First-principles data

* CuSiP2 in I-42d, tetragonal: PET-MAD-S 1.6 (machine-learned potential) enthalpy of formation -0.18 eV atom⁻¹
* NbWRu2Rh2 intermetallic in Imm2, orthorhombic: DFT (r2SCAN) enthalpy of formation 0.12 eV atom⁻¹
* Mo3HfSe2Te6 in P3m1, trigonal: hybrid DFT (HSE06) (remark: doubtful: it includes the strain energy of another functional's geometry) enthalpy of formation -0.53 eV atom⁻¹
* Ti2Hf2S5Se3 in Pm, monoclinic: TM (remark: doubtful: it includes the strain energy of another functional's geometry) enthalpy of formation -1.43 eV atom⁻¹
* ZrSnPtS6 (zirconium tin platinum sulfide) in P3m1, trigonal: r2SCAN+D3(BJ) enthalpy of formation -0.98 eV atom⁻¹
* Pb2CdSnTe4 in R3m: DFT (r2SCAN) enthalpy of formation -0.42 eV atom⁻¹
* Be8HfTa3 intermetallic in Fmmm, orthorhombic: PET-MAD-S 1.6 (machine-learned potential) enthalpy of formation -0.24 eV atom⁻¹
* YTi2Ir2 in I4/mmm: hybrid DFT (HSE06) enthalpy of formation -0.94 eV atom⁻¹